| crystal | symmetry | system | method | result |
|---|---|---|---|---|
| Hf3GaC | Cmcm | Mn substituting for Hf (14-fold site), 16.7% Mn | DFT (PBEsol) | density of states within about 0.4 eV of the Fermi energy 0.585 states/eV per atom; spin polarization P close to the Fermi level -15.30 %; total magnetic moment per cell 2.103 Bohr magnetons; largest on-site spin moment 2.287 Bohr magnetons |
| lead dioxide (PbO2) | Pnma | substitutional tin on the lead site (Sn_{Pb}), on 1 of 8 sublattice sites | HSE12s | density of states within about 0.4 eV of the Fermi energy 0.009 states/eV per atom |